Simulation summary

iPrOH adsorbed on fluorinated monoclinic ZrO2(-111), with 18.0 F per nm² (not dissociated, surface concentration 0.75E14 cm-2) was studied in r2SCAN+rVV10 (remark: the surface is metastable, as it has a lower form; a bond of the surface opens), where its E_def,surf equals 0.64 eV, its adsorbate distortion energy equals 0.09 eV, its interaction energy of the deformed adsorbate and surface equals -2.19 eV and its E_ads,nl (nonlocal dispersion part of the adsorption energy) equals -0.33 eV.